First-principles data

Pt1 Se4 Zr1 [P2/m, monoclinic], -1.5% strain applied along the [100] axis / DFT-LDA / strain-induced change in total energy: 0.578 meV/atom / σ_uniaxial (tensile > 0): -0.589 GPa
HfNbN2 [P-6m2] / PET-MAD-S 1.6 (machine-learned potential) / formation enthalpy: -1.65 eV per atom